Relaxed structures from a DFT study of a Si vacancy near the interface of HfO2/SiO2 on Si(110)

They can include metastable forms and reference structures, such as a clean host or a free molecule. Learned potentials proposed many of the starting structures, and made any amorphous part.

A periodic cell (H4Hf34O130Si121, charge -2), relaxed in HSE06:
289
Lattice="10.8885 0 0 0 11.549 0 -0.6497 0.8591 35.8661" pbc="T T T"
Si 2.351 5.858 0.259
Si 2.504 9.861 0.341
Si 6.719 3.962 0.446
Si 7.973 6.007 0.378
Si 1.121 7.91 0.394
Si 6.666 7.987 0.362
Si 7.866 10.051 0.408
Si 6.457 0.389 0.588
Si 8.074 2.049 0.599
Si 2.546 2.134 0.56
Si 1.063 3.941 0.62
Si 1.192 0.217 0.706
Si 3.88 5.963 2.155
Si 5.248 7.915 2.276
Si 3.829 9.81 2.327
Si 9.288 9.876 2.338
Si 5.292 4.059 2.357
Si 9.282 5.984 2.366
Si 10.668 7.926 2.358
Si 5.135 0.209 2.463
Si 9.396 2.091 2.501
Si 3.866 2.167 2.484
Si 10.647 4.056 2.529
Si 10.742 0.174 2.643
Si 2.546 5.985 4.181
Si 6.572 0.184 4.319
Si 7.928 2.114 4.321
Si 6.591 4.054 4.314
Si 7.934 5.995 4.301
Si 1.152 7.899 4.276
Si 6.548 7.913 4.256
Si 2.509 9.818 4.323
Si 7.941 9.814 4.268
Si 2.485 2.133 4.397
Si 1.17 4.08 4.381
Si 1.159 0.183 4.589
Si 3.9 5.978 6.142
Si 5.202 0.197 6.229
Si 9.328 2.111 6.217
Si 5.202 4.016 6.222
Si 9.35 5.984 6.186
Si 5.192 7.939 6.192
Si 10.712 7.904 6.216
Si 9.319 9.822 6.182
Si 3.799 2.092 6.341
Si 10.695 4.049 6.292
Si 3.79 9.858 6.312
Si 10.654 0.187 6.552
Si 7.999 2.127 8.142
Si 6.633 4.04 8.09
Si 2.568 5.952 8.088
Si 7.971 5.975 8.073
Si 1.253 7.901 8.101
Si 6.6 7.883 8.061
Si 7.976 9.786 8.102
Si 6.636 11.739 8.088
Si 1.239 4.029 8.182
Si 2.35 1.957 8.256
Si 2.339 9.977 8.256
Si 0.51 11.735 9.001
Si 9.655 1.95 9.832
Si 9.596 9.981 9.805
Si 9.431 5.989 9.911
Si 3.896 2.144 10.023
Si 5.319 4.013 10.02
Si 3.933 5.917 10.035
Si -0.154 7.918 9.955
Si 5.245 7.877 9.965
Si 3.906 9.808 10.03
Si 5.256 11.745 9.982
Si -0.18 4.052 10.051
Si 1.178 11.717 11.421
Si 6.947 3.952 11.741
Si 6.796 7.905 11.712
Si 8.169 9.849 11.748
Si 8.251 1.987 11.801
Si 8.099 5.973 11.776
Si 1.275 7.861 11.841
Si 6.742 11.751 11.791
Si 2.403 2.132 11.854
Si 2.564 5.92 11.976
Si 2.537 9.852 11.959
Si 1.06 4.039 12.085
Si 5.465 4.036 13.478
Si -0.067 11.69 13.453
Si 5.227 0.407 13.552
Si 3.891 2.312 13.574
Si 5.464 8.005 13.6
Si 4.167 5.971 13.721
Si -0.062 7.764 13.724
Si 9.532 9.689 13.697
Si 4.145 9.896 13.68
Si 9.309 5.969 13.763
Si 9.283 1.856 13.973
Si 10.473 3.961 14.077
O 1.253 11.841 14.512
H 5.906 0.643 14.831
H 8.349 6.177 14.886
O 6.388 8.324 14.938
O 3.382 2.758 15.129
O 5.728 3.929 15.164
O 3.624 5.467 15.243
O 0.815 7.79 15.164
O 8.768 9.417 15.163
O 8.332 1.414 15.31
O 3.922 9.657 15.324
O 0.249 4.192 15.625
Si 4.206 4.023 15.789
Si 7.323 9.243 15.855
O 6.876 10.783 16.141
Si 1.274 11.547 16.08
O 0.437 10.18 16.298
Si 0.914 8.652 16.502
Si 7.677 0.59 16.55
Si 3.45 9.912 16.81
O 2.714 11.355 16.789
O 0.573 1.168 16.904
Si -0.117 4.466 17.148
O 2.402 8.708 17.143
O 7.272 8.494 17.294
O 4.129 3.939 17.398
O 9.425 5.358 17.355
O 6.618 1.456 17.47
O -0.055 8.085 17.649
O 8.834 11.674 17.609
O 10.45 3.137 18.014
O 1.07 5.223 17.968
O 4.503 9.933 18.054
Si 0.528 1.896 18.313
O 7.075 5.884 18.631
Si 8.666 5.748 18.694
Si 6.557 1.819 19.048
O 1.969 2.305 18.962
O 9.001 7.327 19.141
Hf 6.883 7.949 19.095
Si 10.497 8.012 19.195
O 7.336 3.181 19.336
Hf 3.673 3.713 19.275
Hf 9.148 11.142 19.442
O -0.044 0.975 19.565
Si 1.258 5.535 19.562
O 4.799 7.927 19.635
Si 4.229 9.497 19.601
O 5.045 2.066 19.702
O 2.844 5.569 19.8
O 7.726 9.633 19.839
O 7.292 0.626 19.922
O 0.599 6.981 19.939
O 10.383 9.436 19.96
O 9.006 4.998 20.09
O 2.741 9.792 20.109
O 0.586 4.381 20.469
O 5.025 4.782 20.48
Hf 7.001 4.565 20.706
O 5.232 10.164 20.678
Hf 1.623 1.47 21.023
O 6.697 6.726 20.995
O 3.016 2.945 21.087
Hf 4.496 6.647 21.37
Hf 6.92 10.773 21.533
O 9.048 11.305 21.5
O 3.181 12.033 21.753
Hf 4.603 2.103 21.928
Hf 10.103 4.671 21.909
O 3.095 7.968 22.004
O 0.73 11.204 21.967
O 6.396 3.071 22.053
O 9.546 7.461 22.099
Hf 2.492 10.001 22.107
Hf 9.991 9.443 22.202
O 8.079 5.039 22.514
O 7.782 9.225 22.553
O 5.669 12.009 22.605
O 9.454 2.891 22.69
O 1.022 2.151 22.795
O 3.408 5.588 22.773
Hf 7.726 7.137 22.784
O 0.952 8.791 22.92
O 0.524 5.565 22.977
O 5.603 7.408 23.087
Hf 10.143 0.881 23.212
Hf 1.789 6.991 23.427
O 3.76 2.886 23.69
Hf 7.58 2.91 23.741
O 3.788 10.027 23.736
O 8.244 0.992 23.881
O 9.784 10.496 23.872
O 5.967 4.689 24.446
Hf 4.003 4.831 24.502
Hf 4.874 8.494 24.603
O 6.276 10.129 24.631
Hf 4.968 11.683 24.555
Hf 1.907 2.289 24.713
O 8.315 6.736 24.744
O 6.056 1.87 24.8
O 3.323 7.122 24.82
O 0.198 1.148 24.994
O 3.128 0.781 25.247
O 2.084 4.268 25.248
O 0.678 6.799 25.36
Hf 8.274 10.541 25.4
O 7.937 3.529 25.643
Hf 7.132 5.456 26.002
O 5.848 7.092 25.995
O 9.68 9.205 25.989
Hf 9.788 7.328 26.112
O 8.901 12.019 26.466
O 3.881 5.412 26.642
O 4.484 9.231 26.58
O 5.233 11.812 26.628
Hf 6.428 2.355 26.743
Hf 1.748 5.667 26.788
O 1.59 2.055 26.881
O 7.345 9.872 27.074
Hf -0.098 12.079 27.05
O 4.399 2.567 27.221
O 8.574 6.132 27.316
Hf 3.238 0.808 27.41
O 6.216 4.284 27.404
Hf 4.431 7.341 27.449
O 1.718 10.838 27.376
O 0.139 4.692 27.577
O 2.417 7.537 27.606
Hf 5.688 10.211 27.902
O -0.164 7.443 27.989
Hf 1.092 9.044 28.29
Hf 4.394 4.193 28.443
O 6.836 1.642 28.507
O -0.438 1.777 28.471
O 2.454 4.549 28.465
O -0.498 10.479 28.525
Hf 1.022 3.059 28.712
O 5.303 8.513 28.928
Hf 9.746 5.688 28.991
O 4.881 6.076 29.025
O 4.267 11.442 29.01
O 2.604 1.827 29.27
O 8.234 4.625 29.729
O 8.045 11.31 29.685
Si 9.514 10.674 29.89
Si 7.298 1.167 29.969
O 0.174 4.359 30.139
O 1.71 8.955 30.093
O 4.635 3.299 30.352
O 9.23 9.214 30.42
Hf 4.072 1.139 30.608
O 9.679 6.769 30.638
Hf 5.323 7.24 30.642
O 8.305 2.206 30.654
O 6 0.912 30.886
O -0.492 11.534 30.922
O 7.185 7.607 31.018
Si 8.141 3.759 31.083
Si 8.748 7.928 31.244
O 3.949 8.4 31.385
Si 2.357 8.507 31.531
O 0.393 2.348 31.66
Si 0.025 3.929 31.721
O 4.808 5.608 31.7
Si 5.151 4.057 31.756
O 6.753 3.919 31.878
O 1.74 7.081 31.97
O 9.359 4.117 32.106
Si -0.243 0.938 32.192
O 3.284 11.803 32.166
O 1.075 4.693 32.67
O 1.975 9.565 32.668
O 8.927 8.301 32.8
O 4.394 3.147 32.878
O 9.285 1.153 33.02
O 0.861 11.841 33.149
Si 1.233 6.22 33.238
Si 2.267 11.061 33.2
O -0.255 6.606 33.69
Si 9.523 7.67 34.149
Si 4.326 3.082 34.523
O 2.206 6.433 34.524
Si 8.931 1.151 34.601
O 2.696 10.944 34.761
O 8.105 11.34 34.928
O 5.017 1.71 35.042
O 8.128 2.503 34.997
O 2.786 3.077 35.012
O 5.095 4.427 35.012
O 8.361 6.902 34.954
H 5.135 8.816 35.019
O 10.236 8.823 35.025
H -0.509 4.628 35.328
O -0.567 1.186 35.376

A periodic cell (H4Hf34O130Si121, charge -1, net moment 1 μB), relaxed in HSE06:
289
Lattice="10.8885 0 0 0 11.549 0 -0.6497 0.8591 35.8661" pbc="T T T"
Si 2.402 5.842 0.244
Si 2.558 9.847 0.331
Si 6.766 3.947 0.447
Si 8.019 5.995 0.363
Si 1.175 7.898 0.38
Si 6.714 7.976 0.359
Si 7.911 10.041 0.418
Si 6.502 0.377 0.589
Si 8.121 2.035 0.621
Si 2.594 2.115 0.554
Si 1.118 3.923 0.609
Si 1.25 0.194 0.75
Si 3.928 5.948 2.152
Si 9.353 5.973 2.335
Si 5.299 7.901 2.27
Si 10.724 7.92 2.342
Si 3.88 9.798 2.314
Si 9.351 9.869 2.346
Si 5.342 4.04 2.359
Si 5.181 0.2 2.461
Si 9.459 2.076 2.516
Si 3.906 2.151 2.48
Si 10.702 4.042 2.513
Si 10.803 0.161 2.716
Si 2.571 5.974 4.163
Si 6.633 7.884 4.228
Si 6.645 0.177 4.295
Si 8.006 2.095 4.34
Si 6.676 4.054 4.296
Si 8.018 5.981 4.263
Si 1.187 7.892 4.265
Si 2.553 9.804 4.3
Si 8.003 9.809 4.27
Si 2.531 2.13 4.396
Si 1.203 4.066 4.376
Si 1.221 0.172 4.696
Si 3.903 5.971 6.123
Si 5.262 7.877 6.132
Si 5.263 0.205 6.178
Si 5.268 4.056 6.169
Si 9.381 5.972 6.179
Si 10.733 7.896 6.198
Si 3.935 9.812 6.198
Si 9.344 9.809 6.221
Si 3.918 2.138 6.272
Si 9.373 2.102 6.278
Si 10.73 4.041 6.293
Si 10.692 11.707 6.719
Si 6.58 7.848 8.049
Si 2.478 1.898 8.11
Si 7.94 2.151 8.123
Si 6.613 4.075 8.078
Si 2.556 5.948 8.076
Si 7.99 5.973 8.058
Si 1.265 7.947 8.07
Si 7.912 9.76 8.074
Si 2.54 9.932 8.083
Si 6.621 11.739 8.081
Si 1.281 3.958 8.158
Si -0.147 11.717 9.323
Si 9.438 2.075 9.926
Si 9.439 5.98 9.89
Si -0.145 7.921 9.935
Si 9.375 9.847 9.891
Si 3.888 2.148 9.96
Si -0.151 4.043 10.031
Si 5.296 4.026 10.006
Si 3.9 5.921 10.028
Si 5.224 7.867 9.951
Si 3.91 9.825 9.993
Si 5.251 11.759 9.98
Si 1.11 11.724 11.416
Si 6.735 7.872 11.729
Si 2.369 2.143 11.772
Si 6.88 3.996 11.758
Si 8.1 5.977 11.768
Si 1.24 7.86 11.836
Si 6.668 11.754 11.833
Si 8.131 2.021 11.899
Si 2.496 9.85 11.888
Si 8.052 9.83 11.854
Si 2.531 5.925 11.968
Si 1.032 4.042 12.088
Si 3.818 2.31 13.541
Si 5.381 4.054 13.473
Si -0.128 11.699 13.47
Si 5.145 0.409 13.581
Si 5.401 8.001 13.613
Si 4.095 5.982 13.744
Si -0.086 7.767 13.73
Si 9.494 9.682 13.738
Si 4.074 9.897 13.663
Si 9.287 5.973 13.767
Si 9.242 1.874 14.011
Si 10.451 3.967 14.092
O 1.218 11.863 14.482
H 5.817 0.639 14.863
H 8.312 6.184 14.874
O 6.342 8.361 14.918
O 3.282 2.768 15.077
O 5.638 3.91 15.149
O 3.543 5.463 15.249
O 0.802 7.79 15.154
O 8.745 9.387 15.195
O 8.291 1.431 15.326
O 3.825 9.613 15.292
O 0.233 4.198 15.621
Si 4.116 4.008 15.784
Si 7.284 9.243 15.872
O 6.856 10.793 16.123
Si 1.26 11.559 16.057
O 0.425 10.187 16.243
Si 0.881 8.659 16.495
Si 7.654 0.59 16.572
O 2.707 11.36 16.747
Si 3.414 9.901 16.8
O 0.564 1.17 16.893
Si -0.131 4.469 17.152
O 2.358 8.713 17.157
O 9.405 5.352 17.346
O 7.216 8.486 17.294
O 4.056 3.902 17.383
O 6.592 1.45 17.479
O -0.109 8.113 17.627
O 8.823 11.667 17.602
O 10.446 3.133 18.005
O 1.055 5.237 17.951
O 4.475 9.926 18.03
Si 0.523 1.892 18.312
O 7.061 5.886 18.623
Si 8.65 5.746 18.69
O 1.961 2.297 18.962
Si 6.545 1.82 19.059
O 8.99 7.324 19.135
Hf 6.869 7.944 19.115
Si 10.48 8.02 19.184
O 7.324 3.185 19.326
Hf 3.663 3.71 19.29
Hf 9.141 11.143 19.447
Si 1.253 5.547 19.547
O -0.051 0.966 19.555
O 4.79 7.932 19.632
Si 4.222 9.502 19.591
O 5.036 2.065 19.708
O 2.838 5.567 19.782
O 7.726 9.634 19.825
O 7.291 0.631 19.923
O 0.603 7 19.907
O 10.376 9.44 19.953
O 8.995 4.996 20.083
O 2.74 9.802 20.11
O 0.577 4.398 20.453
O 5.019 4.786 20.477
O 5.24 10.176 20.647
Hf 6.994 4.562 20.709
Hf 1.621 1.456 21.028
O 6.696 6.728 20.991
O 3.009 2.941 21.087
Hf 4.496 6.651 21.38
Hf 6.918 10.773 21.533
O 9.044 11.304 21.497
O 3.181 12.03 21.762
Hf 4.599 2.102 21.941
Hf 10.102 4.676 21.905
O 6.394 3.069 22.05
O 3.094 7.969 22.002
O 0.728 11.198 21.964
O 9.55 7.456 22.089
Hf 2.494 9.998 22.115
Hf 9.994 9.441 22.2
O 8.079 5.04 22.511
O 7.781 9.218 22.534
O 5.673 12.006 22.605
O 9.459 2.893 22.683
O 1.026 2.145 22.797
O 3.412 5.587 22.772
Hf 7.732 7.137 22.786
O 0.953 8.788 22.923
O 0.528 5.562 22.973
O 5.606 7.408 23.085
Hf 10.145 0.882 23.221
Hf 1.79 6.988 23.432
O 3.763 2.891 23.69
Hf 7.585 2.915 23.739
O 3.799 10.023 23.738
O 8.252 1 23.889
O 9.777 10.491 23.867
O 5.978 4.693 24.443
Hf 4.014 4.838 24.508
Hf 4.885 8.492 24.61
O 6.293 10.123 24.632
Hf 4.987 11.68 24.561
Hf 1.918 2.287 24.717
O 8.329 6.752 24.744
O 6.061 1.875 24.797
O 3.335 7.115 24.818
O 0.21 1.14 24.996
O 3.148 0.781 25.249
O 2.097 4.267 25.253
O 0.69 6.798 25.359
Hf 8.29 10.537 25.415
O 7.951 3.531 25.638
Hf 7.149 5.457 26.001
O 5.86 7.09 25.996
O 9.717 9.219 26.003
Hf 9.805 7.338 26.115
O 8.913 12.018 26.477
O 3.896 5.411 26.646
O 4.501 9.228 26.588
O 5.263 11.809 26.632
Hf 6.448 2.356 26.742
Hf 1.762 5.668 26.793
O 1.606 2.048 26.881
O 7.365 9.852 27.079
Hf -0.082 12.07 27.056
O 4.418 2.563 27.221
O 8.593 6.133 27.314
Hf 3.259 0.804 27.41
O 6.23 4.287 27.398
O 1.739 10.834 27.378
Hf 4.451 7.335 27.458
O 0.156 4.683 27.578
O 2.439 7.536 27.61
Hf 5.708 10.202 27.907
O -0.137 7.435 27.987
Hf 1.115 9.043 28.291
Hf 4.411 4.188 28.442
O 6.86 1.671 28.517
O -0.414 1.765 28.482
O 2.472 4.548 28.466
O -0.471 10.477 28.538
Hf 1.043 3.053 28.709
O 5.33 8.506 28.936
Hf 9.768 5.682 28.986
O 4.9 6.069 29.033
O 4.292 11.437 29.01
O 2.631 1.826 29.268
O 8.262 4.616 29.731
O 8.069 11.32 29.673
Si 9.528 10.669 29.893
Si 7.323 1.174 29.971
O 0.199 4.354 30.139
O 1.735 8.956 30.097
O 4.66 3.296 30.354
O 9.217 9.207 30.404
Hf 4.1 1.136 30.602
O 9.707 6.765 30.635
Hf 5.346 7.233 30.649
O 8.335 2.198 30.675
O 6.027 0.911 30.888
O 7.207 7.584 31.049
O -0.485 11.509 30.952
Si 8.171 3.756 31.088
Si 8.771 7.919 31.241
O 3.976 8.399 31.394
Si 2.385 8.506 31.53
O 0.421 2.338 31.657
Si 0.054 3.921 31.717
O 4.825 5.602 31.711
Si 5.18 4.054 31.753
O 6.782 3.923 31.882
O 1.771 7.077 31.969
O 9.39 4.114 32.112
Si -0.21 0.932 32.2
O 3.314 11.799 32.164
O 1.108 4.68 32.669
O 2.001 9.559 32.677
O 8.983 8.304 32.794
O 4.435 3.136 32.88
O 9.34 1.163 33.059
Si 1.274 6.207 33.229
Si 2.301 11.058 33.194
O 0.896 11.844 33.164
O -0.207 6.596 33.707
Si 9.568 7.665 34.139
Si 4.375 3.063 34.518
O 2.256 6.412 34.516
Si 8.977 1.137 34.63
O 2.74 10.945 34.758
O 8.398 6.898 34.939
O 8.136 11.329 34.936
O 5.073 1.694 35.043
O 8.184 2.495 35.029
O 2.837 3.046 35.015
O 5.141 4.405 35.023
O -0.614 8.813 35.032
H 5.183 8.819 35.017
H -0.464 4.609 35.326
O -0.551 1.139 35.461

A periodic cell (H4Hf34O130Si121, charge -3, net moment 1 μB), relaxed in HSE06:
289
Lattice="10.8885 0 0 0 11.549 0 -0.6497 0.8591 35.8661" pbc="T T T"
Si 2.348 5.867 0.256
Si 2.502 9.876 0.334
Si 7.973 6.019 0.383
Si 1.121 7.923 0.395
Si 6.664 7.997 0.367
Si 7.861 10.064 0.413
Si 6.718 3.975 0.457
Si 6.451 0.405 0.59
Si 2.543 2.144 0.566
Si 8.071 2.062 0.609
Si 1.061 3.95 0.624
Si 1.189 0.226 0.711
Si 3.878 5.969 2.155
Si 5.246 7.92 2.277
Si 3.828 9.816 2.323
Si 9.29 9.883 2.341
Si 5.292 4.065 2.365
Si 9.286 5.992 2.369
Si 10.673 7.934 2.363
Si 5.134 0.215 2.466
Si 9.398 2.097 2.506
Si 3.865 2.172 2.489
Si 10.648 4.063 2.534
Si 10.744 0.18 2.651
Si 2.549 5.987 4.182
Si 6.577 0.185 4.319
Si 7.931 2.116 4.324
Si 6.595 4.057 4.318
Si 7.939 5.998 4.303
Si 1.156 7.902 4.28
Si 6.551 7.914 4.255
Si 2.514 9.82 4.323
Si 7.946 9.815 4.27
Si 2.489 2.134 4.403
Si 1.174 4.081 4.385
Si 1.163 0.184 4.595
Si 3.906 5.974 6.141
Si 5.21 0.193 6.232
Si 9.335 2.107 6.217
Si 5.21 4.013 6.227
Si 9.356 5.98 6.187
Si 5.2 7.935 6.19
Si 10.718 7.901 6.219
Si 9.326 9.819 6.183
Si 3.808 2.09 6.343
Si 10.701 4.045 6.295
Si 3.797 9.854 6.31
Si 10.661 0.183 6.558
Si 8.009 2.12 8.141
Si 6.643 4.033 8.094
Si 2.577 5.944 8.089
Si 7.982 5.966 8.075
Si 1.263 7.894 8.102
Si 6.612 7.875 8.056
Si 7.986 9.779 8.104
Si 6.646 11.733 8.09
Si 1.251 4.019 8.181
Si 2.362 1.947 8.255
Si 2.349 9.97 8.253
Si 0.511 11.725 9.01
Si 9.663 1.941 9.83
Si 9.603 9.97 9.809
Si 9.446 5.973 9.91
Si 3.91 2.133 10.021
Si 5.335 4.002 10.027
Si 3.948 5.905 10.031
Si -0.145 7.907 9.955
Si 5.262 7.863 9.958
Si 3.924 9.794 10.019
Si 5.272 11.735 9.987
Si -0.163 4.039 10.052
Si 1.202 11.702 11.412
Si 6.818 7.886 11.699
Si 8.267 1.974 11.798
Si 6.957 3.937 11.755
Si 8.117 5.953 11.777
Si 1.292 7.843 11.834
Si 8.18 9.837 11.753
Si 6.752 11.739 11.803
Si 2.424 2.12 11.853
Si 2.554 9.833 11.941
Si 2.584 5.906 11.972
Si 1.08 4.027 12.087
Si -0.036 11.666 13.443
Si 5.474 4.022 13.496
Si 5.232 0.389 13.566
Si 3.902 2.299 13.585
Si 5.486 7.987 13.581
Si 4.181 5.959 13.722
Si -0.043 7.743 13.718
Si 9.554 9.667 13.694
Si 4.16 9.87 13.661
Si 9.33 5.948 13.764
Si 9.328 1.837 13.95
Si 10.505 3.947 14.089
O 1.28 11.818 14.496
H 5.905 0.601 14.85
H 8.37 6.16 14.884
O 6.42 8.319 14.899
O 3.379 2.756 15.124
O 5.72 3.922 15.177
O 3.625 5.461 15.234
O 0.824 7.767 15.155
O 8.805 9.369 15.155
O 8.386 1.366 15.262
O 3.925 9.581 15.288
O 0.278 4.174 15.628
Si 4.195 4.019 15.814
Si 7.355 9.206 15.853
O 6.93 10.755 16.119
Si 1.317 11.522 16.068
O 0.47 10.159 16.276
Si 7.759 0.55 16.528
Si 0.925 8.626 16.5
O 2.769 11.311 16.742
Si 3.477 9.855 16.783
O 0.652 1.152 16.901
O 2.417 8.667 17.124
Si -0.072 4.434 17.166
O 7.283 8.431 17.266
O 6.731 1.464 17.407
O 4.1 3.937 17.41
O 9.463 5.312 17.366
O -0.043 8.067 17.645
O 8.924 11.62 17.559
O 10.499 3.094 18.01
O 1.115 5.19 17.977
O 4.536 9.866 18.009
Si 0.581 1.859 18.326
O 7.106 5.845 18.603
Si 8.69 5.703 18.703
Si 6.605 1.785 18.997
O 2.009 2.273 18.992
O 9.032 7.281 19.137
Hf 6.9 7.896 19.087
Si 10.524 7.969 19.199
Hf 3.765 3.598 19.327
O 7.402 3.126 19.359
Hf 9.189 11.101 19.418
O 5.082 2.017 19.532
O 0.001 0.925 19.552
Si 1.314 5.492 19.576
O 4.802 7.857 19.588
Si 4.243 9.43 19.56
O 7.335 0.563 19.838
O 2.889 5.525 19.844
O 7.789 9.576 19.763
O 0.637 6.941 19.926
O 10.425 9.393 19.963
O 9.024 4.964 20.104
O 2.76 9.748 20.06
O 0.616 4.347 20.478
O 5.071 4.759 20.462
O 5.273 10.078 20.613
Hf 7.017 4.493 20.73
Hf 1.681 1.443 21.041
O 6.718 6.685 20.977
O 3.109 2.867 21.147
Hf 4.476 6.595 21.337
Hf 6.944 10.726 21.464
O 9.066 11.274 21.473
O 3.203 11.95 21.722
Hf 10.125 4.651 21.911
O 3.084 7.944 21.962
O 0.739 11.183 21.969
O 6.388 3.04 22.088
O 9.563 7.416 22.09
Hf 2.498 9.97 22.069
Hf 9.991 9.413 22.189
Hf 4.585 2.027 22.255
O 8.096 4.997 22.536
O 7.804 9.181 22.499
O 5.806 11.911 22.567
O 9.485 2.853 22.666
O 1.063 2.116 22.824
O 3.391 5.604 22.775
Hf 7.728 7.111 22.759
O 0.951 8.776 22.905
O 0.532 5.544 22.995
O 5.605 7.402 23.063
Hf 10.184 0.855 23.217
Hf 1.792 6.991 23.416
Hf 7.614 2.877 23.73
O 3.777 9.998 23.72
O 3.659 3.042 23.823
O 8.294 0.984 23.937
O 9.779 10.468 23.861
O 5.919 4.758 24.467
Hf 4.908 11.671 24.498
Hf 3.963 4.93 24.559
Hf 4.923 8.506 24.58
O 6.305 10.092 24.61
O 6.011 1.898 24.715
O 8.302 6.756 24.742
Hf 1.887 2.349 24.757
O 3.318 7.145 24.816
O 0.18 1.153 25.018
O 3.088 0.814 25.287
O 2.016 4.345 25.324
O 0.653 6.841 25.367
Hf 8.265 10.573 25.38
O 7.894 3.534 25.633
Hf 7.112 5.469 25.989
O 5.835 7.118 26.01
O 9.68 9.244 26.016
Hf 9.762 7.365 26.103
O 8.877 12.032 26.495
O 4.478 9.273 26.568
O 5.231 11.877 26.612
Hf 6.348 2.37 26.693
O 3.834 5.477 26.694
Hf 1.691 5.725 26.83
O 1.554 2.087 26.911
O 7.339 9.897 27.07
Hf -0.132 12.101 27.063
O 4.339 2.611 27.222
O 8.551 6.168 27.321
Hf 3.211 0.835 27.4
O 6.168 4.311 27.381
O 1.691 10.863 27.396
Hf 4.418 7.395 27.452
O 0.094 4.705 27.602
O 2.408 7.608 27.621
Hf 5.679 10.255 27.869
O -0.154 7.437 27.983
Hf 1.071 9.075 28.29
Hf 4.361 4.243 28.437
O 6.815 1.731 28.481
O -0.461 1.789 28.504
O 2.416 4.59 28.505
O 10.362 10.489 28.542
Hf 0.994 3.081 28.722
O 5.296 8.565 28.936
Hf 9.715 5.722 28.983
O 4.87 6.12 29.034
O 4.256 11.477 29.002
O 2.575 1.853 29.294
O 8.027 11.384 29.651
O 8.193 4.69 29.755
Si 7.276 1.237 29.934
Si 9.472 10.712 29.886
O 1.669 8.986 30.108
O 0.134 4.388 30.154
O 4.608 3.338 30.357
O 9.129 9.273 30.439
Hf 4.052 1.168 30.59
O 9.669 6.828 30.63
Hf 5.3 7.281 30.638
O 8.283 2.259 30.653
O 5.987 0.97 30.862
O -0.525 11.55 30.936
Si 8.11 3.807 31.095
O 7.157 7.611 31.068
Si 8.719 7.96 31.251
O 3.921 8.434 31.393
Si 2.33 8.536 31.531
O 0.363 2.375 31.676
Si -0.008 3.957 31.726
O 4.778 5.647 31.708
Si 5.124 4.096 31.753
O 6.725 3.955 31.899
O 1.721 7.107 31.981
O 9.33 4.152 32.128
Si -0.263 0.96 32.192
O 3.272 11.826 32.166
O 1.051 4.711 32.68
O 1.95 9.587 32.682
O 8.929 8.328 32.81
O 4.376 3.186 32.888
O 9.269 1.173 33.031
Si 1.223 6.236 33.239
Si 2.253 11.088 33.191
O 0.845 11.87 33.154
O -0.257 6.626 33.718
Si 9.517 7.691 34.153
Si 4.32 3.105 34.524
O 2.203 6.439 34.527
Si 8.922 1.165 34.606
O 2.686 10.971 34.758
O 8.096 11.353 34.935
O 5.016 1.732 35.048
O 8.122 2.518 35.009
O 2.783 3.09 35.024
O 5.087 4.445 35.033
O 8.354 6.92 34.959
H 5.133 8.823 35.025
O 10.222 8.842 35.043
H -0.515 4.633 35.337
O -0.581 1.194 35.394
